Calculated properties

Ga vacancy near the Al₂O₃/Ga-terminated GaAs(001) interface, 9.0 Å into the GaAs from interface 2, the lower cation-terminated (001) face of GaAs against Al2O3, at a site bonded to 4 As by HSE06 (remark: one site in one model; this method missed its lab check) -> isotropic As-75 hyperfine coupling of the atom with the most spin (charge state -2) 413.5 MHz
As on Ga's site near the interface of HfO2 on GaAs(110), 7.1 Å into the GaAs from interface 2, the lower (110) face of GaAs against HfO2, at a site bonded to 4 As by HSE06 (remark: one site in one model; this method missed its lab check) -> isotropic As-75 hyperfine coupling of the atom with the most spin (charge state -1) 1259.1 MHz
missing indium atom near the interface of In₀.₅Ga₀.₅As coherently grown on InP(001), 5.1 Å from interface 1 on the In₀.₅Ga₀.₅As side, site with 4 As neighbors by HSE06 (remark: one site in one model; this method missed its lab check) -> isotropic As-75 hyperfine coupling of the atom with the most spin (charge state -1) 170.1 MHz